MgIn9Ga2 (P4/mmm, no. 123) by DFT (r2SCAN) -> ε2^inter(0.5 eV) 241, ε2^inter(0.75 eV) 116, ε2^inter(1 eV) 65, ε2^inter(1.25 eV) 52, ε2^inter(1.5 eV) 33, ε2^inter(2 eV) 15
Cu3AsS3 (C2/c, no. 15) by r²SCAN shifted to the HSE06 gap -> n(0) 3.01, high-frequency dielectric constant ε∞ 9.07, n at 589 nm 3.55, double refraction at long wavelengths 0.148, birefringence at 589 nm 0.201, E_onset (direct absorption, α = 1/μm) 2.20 eV
K2NiSnO4 (C2) by r²SCAN+U shifted to the HSE06 gap -> n(0) 1.81, high-frequency dielectric constant ε∞ 3.27, n at 589 nm 1.86, double refraction at long wavelengths 0.076, birefringence at 589 nm 0.084, V-number 18
Zn2Ni3O8 (P63mc, no. 186) by r²SCAN+U -> rigidity modulus 68.4 GPa, Young's modulus 182 GPa, Poisson's ratio ν 0.33, mass per unit volume 5.74 g/cm³, bulk modulus under hydrostatic loading 172 GPa, universal elastic anisotropy index 0.65
Sm2Co(SO4)2(TeO3)2 (P-1, no. 2) by r²SCAN+U -> average spin moment per Co atom including induced moments 3 μ_B
Ba2VO(PO4)2 (C2/c, no. 15) by r²SCAN+U -> ∂Eg/∂p 12.5 meV/GPa, calculated band gap volume deformation potential -0.70 eV, calculated dE_g^dir/d ln V -0.79 eV, d(log moment)/d(log volume) 0.09, bulk modulus under hydrostatic loading 56.0 GPa
Na2LiVCl6 (R3, no. 146) by r²SCAN+U -> μ_0M_s 0.11 T
Sr2AgAu6Al (C2/m, no. 12) by DFT (r2SCAN) -> C_abs/V of a small sphere in water (400–700 nm) 28 μm²/μm³, C_abs/V of a small sphere in water (700–1350 nm) 5.5 μm²/μm³
Mg(NO3)2·6H2O (P21/c) by r²SCAN+rVV10 -> calculated band-gap energy 4.17 eV
Ca3Au3Sn (C2/m, no. 12) by DFT (r2SCAN) -> Au 5d PDOS per atom integrated over occupied states 9.8, barycentre of the filled part of the Au 5d band referenced to the Fermi energy -4.75 eV, Sn 5s PDOS per atom integrated over occupied states 1.7, barycentre of the filled part of the Sn 5s band referenced to the Fermi energy -7.32 eV, Sn 5p PDOS per atom integrated over occupied states 3.6, barycentre of the filled part of the Sn 5p band referenced to the Fermi energy -2.56 eV
C5H11IN2OS (P-1) by r²SCAN+rVV10 -> hole effective mass at 4° from the normal to the ac plane 3.6 m_0, effective mass of holes at 13° to the c-axis 10 m_0, hole effective mass at 13° from the a axis 41 m_0
Mg6Pt2Au (P-3m1) by DFT (r2SCAN) -> hyperbolic bandwidth 0.00 eV, ⟨ε2^inter⟩ (800–2500 nm) 41
Hf5Cu3 (P4/mmm, no. 123) by DFT (r2SCAN) -> Re(ε) at 633 nm 2.6, optical dielectric constant (imaginary part, 633 nm) 15
Ni2Sn5 (C2/c, no. 15) by DFT (r2SCAN) -> Ni 3d PDOS per atom integrated over occupied states 8.9, barycentre of the filled part of the Ni 3d band referenced to the Fermi energy -2.06 eV, Sn 5s PDOS per atom integrated over occupied states 1.6, barycentre of the filled part of the Sn 5s band referenced to the Fermi energy -7.07 eV, Sn 5p PDOS per atom integrated over occupied states 2.5, barycentre of the filled part of the Sn 5p band referenced to the Fermi energy -3.63 eV
CaPt5As2 (Immm, no. 71) by DFT (r2SCAN) -> Ca 3d projected DOS at the Fermi level (states/eV per Ca atom) 0.16, Pt 5d projected DOS at the Fermi level (states/eV per Pt atom) 0.56, As 4s projected DOS at the Fermi level (states/eV per As atom) 0.033, As 4p projected DOS at the Fermi level (states/eV per As atom) 0.42
Sr2Rh2Ge (C2/c, no. 15) by DFT (r2SCAN) -> average net Bader charge per Sr atom 1.28 e, average net Bader charge per Rh atom -1.15 e, average net Bader charge per Ge atom -0.28 e
MgNi7As2 (I4/mmm, no. 139) by DFT (r2SCAN) -> Ni 3d projected DOS at the Fermi level (states/eV per Ni atom) 0.42, As 4s projected DOS at the Fermi level (states/eV per As atom) 0.030, As 4p projected DOS at the Fermi level (states/eV per As atom) 0.25
BaSrSb2 (P-62m) by r²SCAN+rVV10 -> size of the Sr NMR quadrupolar coupling CQ 11.7 MHz, highest Sr NQR frequency 1.95 MHz
NaEuP2S6 (P-1, no. 2) by DFT (r2SCAN) -> enthalpy of formation -0.98 eV atom⁻¹
Ag2VCl5 (Imm2, no. 44) by r²SCAN+U+rVV10 shifted to the HSE06 gap -> calculated onset energy in excess of the band gap Eg 0.04 eV, E_onset (direct absorption, α = 10/μm) 4.71 eV, optical absorption coefficient for vertical transitions at a wavelength of 589 nm 0.00 per μm, ideal solar cell efficiency η (thickness L = 0.5 μm, direct absorption) 13.4 %
Ni4GaSn (Pmc21, no. 26) by DFT (r2SCAN) -> hyperbolic bandwidth 0.00 eV, ⟨ε2^inter⟩ (800–2500 nm) 51
CaAu4Cd2 (I4/mmm, no. 139) by DFT (r2SCAN) -> ρλ along the worst axis 18.3 ×10⁻¹⁶ Ω m²
SrAu4Sb (F-43m, no. 216) by DFT (r2SCAN) -> bandgap calculated with spin–orbit coupling (SOC) 0.00 eV
ordered Zr0.25Ti0.75Ir (P4/mmm, no. 123) by DFT (r2SCAN) -> EFG tensor eigenvalue Vzz for Zr -4.38 ×10²¹ V/m², η of the EFG at Zr 0.03, size of the Zr NMR quadrupolar coupling CQ 18.6 MHz, highest Zr NQR frequency 5.59 MHz